At the r²SCAN + transition-state theory with a kT/h prefactor level, a Si dangling bond (backed by one Ge, one O and one Si) near the interface of HfO2/SiO2 on Si0.5Ge0.5(001) strained to Si (0.7 Å into the Si0.5Ge0.5 from interface 1, the upper (001) face of Si0.5Ge0.5 against SiO2, total charge 0, reaction: Si• + HF → Si-F + H) (remark: one path at one site in one model; the released atom ends up bonded, not free; not checked against measurements) shows a log10 of the zero-point-corrected forward rate per second (at 125 °C) of 1.7, a log10 of the zero-point-corrected forward rate per second (at 400 °C) of 6.5, a log10 of the zero-point-corrected reverse rate per second (at 125 °C) of -9.0 and a log10 of the zero-point-corrected reverse rate per second (at 400 °C) of 0.2.
At the r²SCAN + transition-state theory with a kT/h prefactor level, an N vacancy near the Si3N4/GaN interface, polar faces of GaN (3.4 Å into the amorphous Si3N4 from interface 1, the Ga face, (0001), of GaN against Si3N4, total charge +2, reaction: H in the N vacancy → the vacancy + H on a nearby anion) (remark: one path at one site in one model; the reactants have a lower arrangement; not checked against measurements) shows a log10 of the zero-point-corrected forward rate per second (at 125 °C) of -5.2 and a log10 of the zero-point-corrected forward rate per second (at 400 °C) of 2.4.
At the HISS + transition-state theory with a kT/h prefactor level, a regular Al-O bond near the interface of amorphous Al2O3 on amorphous In3GaZn2O8 (0.0 Å into the amorphous Al2O3 from interface 1, total charge 0, reaction: among the atoms of Al-O + H2, a step that breaks In-O, In-O, Zn-O, O-Al, O-Al, Al-O and H-H and forms Ga-H, Ga-O, In-H, Zn-O, Zn-O, O-Al, O-H and Al-O) (remark: one path at one site in one model; a more direct path may be much lower; may include a change elsewhere in the stack; more than one step, with one saddle converged; not checked against measurements) shows a log10 of the zero-point-corrected forward rate per second (at 125 °C) of -21.2, a log10 of the zero-point-corrected forward rate per second (at 400 °C) of -7.0, a log10 of the zero-point-corrected reverse rate per second (at 125 °C) of -13.5 and a log10 of the zero-point-corrected reverse rate per second (at 400 °C) of -2.5.
According to r²SCAN+rVV10 + transition-state theory with a kT/h prefactor, a dangling bond on a Si atom back-bonded to three Si, near the interface between SiO2 and Si-strained Si0.75Ge0.25(001) (0.8 Å into the Si0.75Ge0.25 from interface 2, total charge 0, reaction: Si-H + HF → Si-F + H2) (remark: one path at one site in one model; not checked against measurements) has a log10 of the zero-point-corrected forward rate per second (at 125 °C) of -3.5, a log10 of the zero-point-corrected forward rate per second (at 400 °C) of 3.4, a log10 of the zero-point-corrected reverse rate per second (at 125 °C) of -9.1 and a log10 of the zero-point-corrected reverse rate per second (at 400 °C) of 0.1.
According to HSE06 + transition-state theory with a kT/h prefactor, an O vacancy near the interface of Si4O5N2 on Si(001) (4.7 Å into the amorphous Si4O5N2 from interface 1, total charge +1, reaction: among the atoms of Si-H-Si, a step that breaks Si-H and forms N-H) (remark: one path at one site in one model; a more direct path may be much lower; not checked against measurements) has a log10 of the zero-point-corrected forward rate per second (at 125 °C) of -24.0 and a log10 of the zero-point-corrected forward rate per second (at 400 °C) of -8.7.
According to r²SCAN + transition-state theory with a kT/h prefactor, vacant O site near the boundary between non-crystalline SiO2 and non-crystalline InGaZnO4 (1.3 Å into the amorphous SiO2 from interface 2, total charge +1, reaction: among the atoms of Si-H-Si, a step that breaks In-O, Zn-O, Zn-O, O-Si and Si-H and forms In-O, Zn-O, Si-Si and O-H) (remark: one path at one site in one model; a more direct path may be much lower; not checked against measurements) has a log10 of the zero-point-corrected forward rate per second (at 125 °C) of -42.9 and a log10 of the zero-point-corrected forward rate per second (at 400 °C) of -19.9.
At the HISS + transition-state theory with a kT/h prefactor level, an O vacancy near the interface of orthorhombic Hf0.5Zr0.5O2(100) on amorphous Al2O3 (0.0 Å into the amorphous Al2O3 from interface 1, total charge +1, reaction: H in the O vacancy → the vacancy + H on a nearby anion) (remark: one path at one site in one model; not checked against measurements) shows a log10 of the zero-point-corrected forward rate per second (at 125 °C) of -24.2 and a log10 of the zero-point-corrected forward rate per second (at 400 °C) of -8.8.
According to r²SCAN+rVV10 + transition-state theory with a kT/h prefactor, a regular Si-O bond near the interface of monoclinic HfO2(001) on amorphous SiO2 (0.6 Å into the amorphous SiO2 from interface 1, total charge 0, reaction: Si-O + H2O → Si-OH + H-O) (remark: one path at one site in one model; the bonds that change differ from those named; not checked against measurements) has a log10 of the zero-point-corrected forward rate per second (at 125 °C) of -3.1, a log10 of the zero-point-corrected forward rate per second (at 400 °C) of 3.7, a log10 of the zero-point-corrected reverse rate per second (at 125 °C) of -3.0 and a log10 of the zero-point-corrected reverse rate per second (at 400 °C) of 3.7.
According to r²SCAN + transition-state theory with a kT/h prefactor, a regular O atom near the interface of amorphous Al2O3 on β-Ga2O3(-201) (5.4 Å into the amorphous Al2O3 from interface 2, total charge +1, reaction: O-H → H on another O, sought towards the channel's middle) (remark: one path at one site in one model; the reactants have a lower arrangement; not checked against measurements) has a log10 of the zero-point-corrected forward rate per second (at 125 °C) of 8.1 and a log10 of the zero-point-corrected forward rate per second (at 400 °C) of 10.3.
At the r²SCAN + transition-state theory with a kT/h prefactor level, an O vacancy near the interface of HfO2 on SiO2 on Si(001) (0.3 Å into the Si from interface 1, the upper (001) face of Si against SiO2, total charge 0, reaction: Si-Si + HF → Si-F + H-Si) (remark: one path at one site in one model; not checked against measurements) shows a log10 of the zero-point-corrected forward rate per second (at 125 °C) of 0.0, a log10 of the zero-point-corrected forward rate per second (at 400 °C) of 5.5, a log10 of the zero-point-corrected reverse rate per second (at 125 °C) of -7.3 and a log10 of the zero-point-corrected reverse rate per second (at 400 °C) of 1.2.
According to LC-ωPBE + transition-state theory with a kT/h prefactor, an O_3≡Si• defect near the interface of SiO2 on the polar faces of 4H-SiC (4.6 Å into the amorphous SiO2 from interface 1, the Si face, (0001), of 4H-SiC against SiO2, total charge 0, reaction: Si• + HCl → Si-Cl + H) (remark: one path at one site in one model; a higher saddle may be missing; not checked against measurements) has a log10 of the zero-point-corrected forward rate per second (at 125 °C) of 8.6, a log10 of the zero-point-corrected forward rate per second (at 400 °C) of 10.6, a log10 of the zero-point-corrected reverse rate per second (at 125 °C) of 3.2 and a log10 of the zero-point-corrected reverse rate per second (at 400 °C) of 7.4.
At the RPBE + transition-state theory with a kT/h prefactor level, a near-interface Si dangling bond with two Si and one Ge back-bonds in the HfO2/SiO2/Si-strained Si0.75Ge0.25(001) stack (0.4 Å into the Si0.75Ge0.25 from interface 1, the upper (001) face of Si0.75Ge0.25 against SiO2, total charge 0, reaction: Si• + H2O → Si-OH + H) (remark: one path at one site in one model; the released atom ends up bonded, not free; an end point may not be fully relaxed; the start differs between HSE06 and r2SCAN; not checked against measurements) shows a log10 of the zero-point-corrected forward rate per second (at 125 °C) of 4.6 and a log10 of the zero-point-corrected forward rate per second (at 400 °C) of 8.2.
At the r²SCAN+rVV10 + transition-state theory with a kT/h prefactor level, vacant O site near the boundary between non-crystalline Al2O3 and non-crystalline InGaZnO4 (1.6 Å into the amorphous InGaZnO4 from interface 2, total charge 0, reaction: the O vacancy + H2 → 2 H on its cations) (remark: one path at one site in one model; not checked against measurements) shows a log10 of the zero-point-corrected forward rate per second (at 125 °C) of -0.6, a log10 of the zero-point-corrected forward rate per second (at 400 °C) of 5.1, a log10 of the zero-point-corrected reverse rate per second (at 125 °C) of 2.0 and a log10 of the zero-point-corrected reverse rate per second (at 400 °C) of 6.7.
At the r²SCAN + transition-state theory with a kT/h prefactor level, a near-interface Si dangling bond backed by three N, Si3N4 on the polar faces of Al0.25Ga0.75N (5.1 Å into the amorphous Si3N4 from interface 2, the N face, (000-1), of Al0.25Ga0.75N against Si3N4, total charge 0, reaction: Si-H + H′2 → Si-H′ + HH′) (remark: one path at one site in one model; not checked against measurements) shows a log10 of the zero-point-corrected forward rate per second (at 125 °C) of -15.7 and a log10 of the zero-point-corrected forward rate per second (at 400 °C) of -3.8.
According to LC-ωPBE + transition-state theory with a kT/h prefactor, a trivalent silicon defect bonded to three oxygen atoms near the SiO2/Si(001) interface in model 4 (3.8 Å into the amorphous SiO2 from interface 1, total charge 0, reaction: Si• + H2 → Si-H + H) (remark: one path at one site in one model; the same calculation in HSE06 missed its lab check) has a log10 of the zero-point-corrected forward rate per second (at 125 °C) of 8.9, a log10 of the zero-point-corrected forward rate per second (at 400 °C) of 10.8, a log10 of the zero-point-corrected reverse rate per second (at 125 °C) of 10.4 and a log10 of the zero-point-corrected reverse rate per second (at 400 °C) of 11.6.
At the HSE06 + transition-state theory with a kT/h prefactor level, an As• defect bonded to one each of Al, Ga and In near the Al2O3/In0.5Ga0.5As(001) (As-terminated) interface (1.0 Å into the In0.5Ga0.5As from interface 2, the lower As-terminated (001) face of In0.5Ga0.5As against Al2O3, total charge 0, reaction: As• + NH3 → As-NH2 + H) (remark: one path at one site in one model; the dangling bond's spin starts on another atom; the bonds that change differ from those named; the released atom ends up bonded, not free; not checked against measurements) shows a log10 of the zero-point-corrected forward rate per second (at 125 °C) of 2.0, a log10 of the zero-point-corrected forward rate per second (at 400 °C) of 6.7, a log10 of the zero-point-corrected reverse rate per second (at 125 °C) of -3.5 and a log10 of the zero-point-corrected reverse rate per second (at 400 °C) of 3.4.